First-principles data

Task: estimate the r²SCAN result for a Zn atom (with a share of the trapped electrons; neighbours O at 2.03, 2.03 and 2.30 Å; nearest metal Ga at 2.55 Å; 5.51 Å from the defect) at interstitial H (charge -1; as a hydroxyl; nearest metals Zn at 2.5 Å, Zn at 2.5 Å, Ga at 2.7 Å, In at 2.9 Å and Ga at 3.0 Å) in non-crystalline InGaZnO₄ (remark: a learned potential made the glass; it may ionize in a larger cell; metals trap two of the electrons, and in HSE06 such forms are almost never as stable as charge +1).
Answer: defect-induced increase in the s-electron population of the atom's sphere 0.06